{"formula": "hexagonal RhCo", "sg": "#187", "case": "(11-20) surface plane, 6.6 Å film", "xc": "revPBE", "magnetization M [μB per atom]": 1.4}